DFT results

PBEsol+DMFT gives VAg3 (space group P63/mmc) a largest local d moment surviving at long times in the paramagnet of 4.385 μ_B and a largest instantaneous d-shell magnetic moment of 4.461 μ_B.
HSEsol predicts that Zr3AlN (space group No. 63) (+1.5% uniaxial strain parallel to [001]) has a cell volume per atom of 17.1 Å³ per atom.
PET-MAD-S 1.6 (machine-learned potential) predicts that Ir4Hg3Si (space group No. 139) has a cell volume per atom of 16.1 Å³ per atom.
r²SCAN+D3(BJ)-ATM gives Sr2GaP2O8F2 (space group No. 14) ((001)-plane biaxial strain: -0.75%) a theoretical bandgap energy of 0.00 eV.
DFT (LDA) predicts that Na2SrBe2F8 (space group No. 166) has a theoretical minimum vertical band gap of 6.777 eV.
MS-B86bl predicts that Ce3Pt4Ge2Si2 (space group No. 71) (at p = 6 GPa) has a magnetization M of 0.09 Bohr magnetons per atom.
DFT-PBEsol gives Nb2AlC MAX phase (space group P63/mmc) (+2.4% uniaxial strain along [11-20]) a cell volume per atom of 14.5 Å³ per atom.
DFT-HSE06 gives BaVF6 (space group No. 166) a cell volume per atom of 14.3 Å³ per atom.